DFT results

- LaThN2I [P21/m]: r²SCAN+rVV10 electrons per atom (filled shells, Th 5f) 0.7, band centre from the valence band top (filled shells, Th 5f) -1.24 eV, electrons per atom (filled shells, N 2p) 3.8, band centre from the valence band top (filled shells, N 2p) -1.45 eV, electrons per atom (filled shells, I 5p) 5.3, band centre from the valence band top (filled shells, I 5p) -3.40 eV
- Fe2Sr3O5 [Cmmm]: r²SCAN+U electrons per atom (filled shells, Fe 3d) 6.1, band centre from the valence band top (filled shells, Fe 3d) -4.03 eV, electrons per atom (filled shells, O 2p) 5.3, band centre from the valence band top (filled shells, O 2p) -2.73 eV